HSE06 hybrid DFT predicts that a pair made of hydrogen at an interstitial site and hafnium-site zirconium (H_i–Zr_Hf) in monoclinic HfO2 (P2_1/c) (charge 0, spin 1/2, about C1 symmetry, nucleus: Zr with 7 O at 2.14 to 2.25 Å and 1 H at 2.34 Å, part of the defect and with the most spin) (remark: not checked against measurements; this charge is never the stable one) has a ⁹¹Zr quadrupole coupling constant C_Q of 19.1 MHz and a η_EFG of 0.67.
PBE0-D3(BJ) on r2SCAN+rVV10 geometries predicts that one H2O molecule in amorphous As2Se3 (at one cell's bottleneck, centred 1.99 Å from the nearest atom of the undisturbed glass, closest contact H to Se 2.32 Å) (remark: not checked against measurements; a learned potential made the glass; one of the path's saddles is unconfirmed, so the barrier may be too low; a lower path may be missing) has an activation energy of permeability (peak of the lowest-barrier path across the glass, gas-phase reference) of 0.29 eV and an activation energy for diffusion, from the most stable site to the top of the easiest path through the glass of 0.84 eV.
LAK on r2SCAN geometries predicts that an O atom (bonded to 2 In and 2 Zn; 3.35 Å from the defect) at an O vacancy holding one H (charge +1; as H on metal; the missing O was bonded to 3 In; nearest metals In at 2.1 Å, In at 2.2 Å, In at 2.6 Å, Ga at 2.7 Å and Ga at 3.2 Å) in a-In–Ga–Zn–O with cation ratio In:Ga:Zn = 2:1:3 (remark: such values missed their lab check; a learned potential made the glass) has a ¹⁷O quadrupolar coupling constant C_Q of -1.53 MHz.
HSE06 ΔSCF gives an N atom (bonded to 1 Al at 1.89 Å and 3 Ga at 1.95 to 1.97 Å; 3.9 Å from the defect's centre; 6.1 Å into the Al0.25Ga0.75N from the interface at the N face (000-1) of Al0.25Ga0.75N) at interstitial H (charge -1; 4.8 Å into the Al0.25Ga0.75N from the interface at the N face (000-1) of Al0.25Ga0.75N) in a stack of Al2O3 on Al0.25Ga0.75N(0001) (remark: atoms' shifts narrowly missed their lab check; one small model of the interface; the glass has partly ordered) a N 1s XPS chemical shift relative to the average binding energy inside defect-free Al0.25Ga0.75N of -0.30 eV.
r2SCAN+rVV10 predicts that the band of the rock of CH3 bonded to N (the 3rd highest in wavenumber of 3 such; 2 modes per cell) at the reacting site after the step N-Hf(NH2)(NMe2)2* + NH3 → N-Hf(NH2)2(NMe2)* + HNMe2 (earlier: Hf(NMe2)4 binds at N-H and loses NMe2 as HNMe2, then NH3 replaces the grafted group's NMe2 with NH2, releasing HNMe2) on β-Si3N4(0001) with 6.0 NH2/nm² and 6.0 NH/nm² (1.5 nm² cell) (remark: such values missed their lab check in r2SCAN+rVV10; the product may have lower forms) has an intensity-weighted average harmonic wavenumber of 1085 cm^-1 and a harmonic wavenumber after deuteration (H → D) of 833 cm^-1.
r2SCAN+rVV10 predicts that ZrO2 in the antipolar Pbca structure with a cation-site Ti doping level of 12.5% (clamped to the polar phase's (111) plane at 0% biaxial strain, in its own lowest orientation, one quasi-random Zr28Ti4O64 cell) has an average Bader charge per Ti atom of 2.36 e, an average Bader charge per Zr atom of 2.69 e and an average Bader charge per O atom of -1.32 e.
rev-vdW-DF2 predicts that dissociation of adsorbed Si2Cl6 into 2 SiCl3* on Co/Si-terminated CoSi(100) precovered with 2.6 CH2CHCH2 nm⁻² (1.17 nm² cell) (remark: this method missed its lab check on clean surfaces' barriers) has an E_a,app (from the gas-phase reactant) of -0.08 eV and a ΔE_TS relative to the clean surface (gas-phase reference for both) of 1.42 eV.
r2SCAN+rVV10 predicts that monoclinic (P21/c) HfO2 with Y on 12.5% of the cation sites and compensating vacancies on 3.12% of the O sites (clamped to the polar phase's (001) plane at 0% biaxial strain, in its own lowest orientation, one quasi-random Hf28Y4O62 cell) (remark: not checked against measurements) has an energy difference from the polar Pca2_1 film, E − E_film(Pca2_1) of -12.2 meV per formula unit.
r2SCAN+rVV10//rev-vdW-DF2 predicts that SiH2I adsorbed on Si-terminated Mo3Si(110) precovered with 7.4 Br per nm² (1.35 nm² cell) (remark: the same calculation in rev-vdW-DF2 missed its lab check on clean surfaces; the layer rearranges into a higher form than its reference, and a lower one may exist; an adsorbed state may be short-lived) has an E_ads − E_ads(clean surface), positive if weaker of 1.51 eV.
harmonic transition-state theory on RPBE//rev-vdW-DF2 predicts that the reaction Ir(CH2CHCH2)3* → Ir(CH2CHCH2)2(CH2CCH2)* + H* on Ir(111) precovered with 5.0 CH3C per nm² (1.61 nm² cell) (remark: the barrier may be too low, as DFT didn't follow the whole path; the reactant is unbound in this method, so this means little) has a log10 k_fwd (s⁻¹) at 200 °C of 8.4, a log10 k_fwd (s⁻¹) at 300 °C of 9.3 and a log10 k_fwd (s⁻¹) at 400 °C of 9.9.
r2SCAN+rVV10 predicts that a tetragonal P4mm PbTiO3(001) slab between two Ni-terminated NiAl(001) contacts held at the same potential (16 cation planes thick, ending in TiO2 below and PbO above, CsCl-type NiAl strained to fit the film, abrupt single-domain model, polarized away from the top interface, planes counted from the interface that the polarization points away from) (remark: not checked against measurements) has a g(E_F) for cation layer 1 of 0.042 per eV per cation, a g(E_F) for cation layer 2 of 0.017 per eV per cation, a g(E_F) for cation layer 3 of 0.0010 per eV per cation, a g(E_F) for cation layer 4 of 0.00063 per eV per cation, a g(E_F) for cation layer 5 of 5.8e-05 per eV per cation and a g(E_F) for cation layer 6 of 5.9e-05 per eV per cation.
LAK on r2SCAN geometries gives an O atom (bonded to 1 Ga and 3 Zn; 3.85 Å from the defect) at two interstitial H from a split H2 (charge 0; as one H on metal and a hydroxyl; the metals nearest to either H are Zn at 1.7 Å, Zn at 1.7 Å, Zn at 2.3 Å, Ga at 2.4 Å and Ga at 2.6 Å) in low-density amorphous InGaZnO4 (5.53 g/cm³) (remark: such values missed their lab check; a learned potential made the glass) a ¹⁷O quadrupolar coupling constant C_Q of 1.93 MHz.
B3LYP-D4/C-PCM with 12 explicit outer waters gives aqueous-phase [Sr(C2H7O7P2)(H2O)6]+ (square antiprismatic, singlet, ligand bound by 2 phosphoryl O, protonated at alcohol O and phosphoryl O ×3; ligand, in any protonation state: 1-hydroxyethane-1,1-diphosphonate) a Sr–O(ligand phosphoryl) bond distance (mean) of 2.553 Å, an average strontium–water bond length of 2.673 Å, a hydrogen-bond number N_HB (donor: solute, acceptor: outer waters) of 10 and a number of hydrogen bonds accepted from outer-sphere water molecules of 7.
rev-vdW-DF2 predicts that O absorbed interstitially just under the (0001) surface of Ti (1.9 O atoms/nm², most stable site up to 2.15 Å deep) (remark: magnetic, but relaxed without spin) has a lowest of the three O normal-mode frequencies in a rigid host of 486 cm^-1, a ν_mid(O) (middle of 3 modes, fixed host) of 494 cm^-1 and a highest of the three O normal-mode frequencies in a rigid host of 498 cm^-1.
r2SCAN+rVV10 gives a free-standing (0001) film of 6 cation layers cut from hexagonal (P-3m1) La2O3 (indexed on a 3.9 × 3.9 × 6.1 Å cell, 2×2 cell, bare, doped with 1 Y for La per 53 Å² cell, dopants in the second cation layer) (remark: not checked against measurements) an average effective coordination number of Y of 6.7, a mean Y bond distance of 2.361 Å, an average q_Bader(Y) of 2.21 e and a bond-vector change averaged over bonds far from the dopants of 0.01 Å.
rev-vdW-DF2 gives the surface reaction CH3OH_ads → CH2OH_ads + H_ads on Mo(110) with 7.1 × 10¹⁴ cm⁻² of preadsorbed CO (1.12 nm² cell) (remark: not checked against measurements) an energy change of the surface reaction, each species adsorbed on its own of 0.04 eV.
HSE06 on r2SCAN geometries predicts that an O atom (bonded to 3 Ga at 1.80 to 1.96 Å) in amorphous Ga2O3 (defect-free, quenched sample 5) (remark: such values missed their lab check; a learned potential made the glass) has a ¹⁷O quadrupolar coupling constant C_Q of 5.70 MHz.
r2SCAN meta-GGA predicts that an O atom (bonded to 3 Ga; to 2 Ga without the defect; 4.00 Å from the defect) at an O vacancy (charge +2; the missing O was bonded to 3 Ga; nearest metals Ga at 1.4 Å, Ga at 2.2 Å, Ga at 2.4 Å, Ga at 3.4 Å and Ga at 3.5 Å) in amorphous indium gallium oxide with an atomic In:Ga ratio of 1:5 (remark: such values missed their lab check; a learned potential made the glass; the structure isn't a minimum in HSE06; includes a lasting rearrangement of the glass) has a ¹⁷O quadrupolar coupling constant C_Q of 5.78 MHz and a quadrupolar asymmetry of 0.29.
GGA-PBEsol predicts that the band of the O-H stretch of weakly hydrogen-bonded OH bonded to Si (the lower in wavenumber of 2 such; one mode per cell) at the reacting site before the step O-H* + Hf(MeCp)2Me(OMe) → O-Hf(MeCp)2Me* + MeOH on α-cristobalite SiO2(101) with 4.9 single silanols per nm² (1.6 nm² cell) (remark: not checked against measurements) has an infrared intensity per cell for polarization perpendicular to the surface of 13 km/mol.
r2SCAN meta-GGA predicts that C on O's site with added H near the interface of amorphous SiO2 on β-Ga2O3(-201) (3.2 Å into the β-Ga2O3 from interface 1) (remark: one site in one model; a metastable level in HSE06; the passivant doesn't stay bonded at the defect; its depth differs with its charge; the same calculation in HSE06 missed its lab check) has an ε(0/-1) above the β-Ga2O3 valence band maximum of 1.36 eV.
DD-PBE0 on HSE06 geometries gives a vacancy of Ga next to interstitial H in zinc-blende GaP (F-43m) (charge -1, spin 1/2, about Cs symmetry, nucleus: Ga with 4 P at 2.34 to 2.39 Å, 5.83 Å from the atom with the most spin, mean of 2 alike) an atomic spin population (Voronoi partitioning) of 0.014 electrons.
r2SCAN+rVV10 predicts that a free-standing 4-cation-layer film of hexagonal P-3m1 La2O3 with (10-10) faces (indexed on a 3.9 × 3.9 × 6.1 Å cell, 2×1 cell, with 2 H2O taken up on each face per 48 Å² cell) (remark: the same calculation in HSE06 missed its lab check; sensitive to the arrangement of H; the k-mesh can miss a band edge) has a bulk-referenced ionization potential on the side with the higher vacuum level of 5.58 eV and an ionisation energy I from bulk E_v at the face with lower E_vac of 5.36 eV.
HSE06 on r2SCAN geometries predicts that a single Co impurity atom in densified SiO2 glass (Fermi level at mid-gap) (remark: not checked against measurements; the glass is a bond-switching model) has a minimum-energy charge state q of 1 e.
HSE06 hybrid DFT gives Ti on Y's site in cubic Y2O3 (Ia-3) (charge 0, spin 1/2, on the Y site with 6 O at a mean 2.28 Å, about S6 symmetry, nucleus: Ti with 6 O at 2.14 to 2.16 Å, part of the defect and with the most spin) (remark: transition-metal guests' couplings missed their lab check; much of the isotropic part may be the PAW potential's error; the orbital term is left out, and may be large) a ⁴⁷Ti hyperfine matrix eigenvalue with the smallest absolute value of 1.23 MHz, a principal value of A(⁴⁷Ti) with the second-largest magnitude of 50.9 MHz, a principal titanium-47 hyperfine parameter of greatest magnitude of 50.9 MHz and a core contribution to A_iso(⁴⁷Ti) of 60.9 MHz.
rev-vdW-DF2 on r2SCAN+rVV10 geometries predicts that one HF molecule in amorphous-phase GeS2 (remark: not checked against measurements; a learned potential made the glass) has an incorporation energy at the lowest-energy site (relative to the isolated gas species, negative if bound, median of 5 supercells) of -0.43 eV.
r2SCAN ΔSCF gives an N atom (bonded to 6 Ti at 2.07 to 2.12 Å; 3.0 Å from the defect's centre; 2.1 Å into the electrode from the electrode's outer plane against the amorphous HfO2) at an N vacancy (4.2 Å into the electrode from the electrode's outer plane against the amorphous HfO2) in a stack of amorphous HfO2 and amorphous SiO2 between TiN(001) electrodes with 1.7 more O per nm² (remark: atoms' shifts narrowly missed their lab check; one small model of the interface; the stack has a lower, rebuilt form) a Fermi-level-referenced N 1s binding energy (calibrated with one measured line) of 397.33 eV and a N 1s XPS peak shift on the binding-energy scale, measured from the mean position inside the defect-free electrode of 0.15 eV.
RPBE predicts that S at the (10-13)[1-210] symmetric tilt grain boundary in hcp Ru (one solute atom per 0.67 nm²) (remark: only its sign in r2SCAN was checked against measurements) has a Rice-Wang change in work of separation per solute atom, solute at its most stable site on either fracture surface (negative if embrittling) of -3.37 eV.
r2SCAN meta-GGA gives a tellurium divacancy (V_Te–V_Te) in ZnTe (in its lowest form at each charge) (remark: the pair may not be bound; not checked against measurements) a lowest eigenvalue of the elastic dipole tensor in charge state +4, with the Fermi level at the VBM (positive for lattice expansion) of 20.9 eV, a P_2 (principal elastic dipole components ordered P_1 ≤ P_2 ≤ P_3, positive = expansive), q = +4, E_F = E_VBM of 21.8 eV and a highest principal component of the elastic dipole tensor, P_max (charge state +4, Fermi level at the valence band maximum, positive for expansion of the host) of 22.1 eV.
HISS + one-dimensional multiphonon theory with HSE06 coupling predicts that a pair made of an oxygen monovacancy and zirconium-site lanthanum (V_O–La_Zr) in ZrHfO4 (Pc) (on the O site with 1 Hf + 2 Zr neighbours at a mean 2.11 Å, net spin 1 μB at charge 0 and 0 μB at charge -1) (remark: such values missed their lab check badly, and real capture can be far faster) has a direct non-radiative multiphonon capture cross-section for electrons at room temperature, defect initially in charge state 0 of 1.1e-15 cm².
HISS gives nitrogen at an interstitial site (N_i) in GaAs (net spin 1 μB at charge 0 and 0 μB at charge -1) (remark: this method missed its lab check) an acceptor level (0/-) above E_v of 1.15 eV and an acceptor level (0/-) below E_c of 0.57 eV.
r2SCAN meta-GGA predicts that gold in place of an titanium atom in amorphous Ti47N33O20 (mean over sites) (remark: not checked against measurements; a learned potential made the glass) has a substitution energy relative to bulk Au and bulk Ti of 4.76 eV.
r2SCAN meta-GGA predicts that an O atom (bonded to 3 Ga; 2.85 Å from the defect) at an O vacancy holding one H (charge -1; as H on metal; the missing O was bonded to 2 Ga and 1 Zn; nearest metals Ga at 1.3 Å, Ga at 1.7 Å, Zn at 2.1 Å, Ga at 3.0 Å and Ga at 3.5 Å) in a-In–Ga–Zn–O with cation ratio In:Ga:Zn = 1:4:1 (remark: not checked against measurements; a learned potential made the glass; metals trap two of the electrons, and in HSE06 such forms are almost never as stable as charge +1; without the cell's charged background, about 0.2 eV higher per unit of positive charge; with the core hole its sign may differ) has an initial-state oxygen 1s core-electron binding energy minus its mean value in the film without defects of 0.38 eV and an O 1s binding energy shift in the initial-state approximation, relative to the same atom without the defect of -0.06 eV.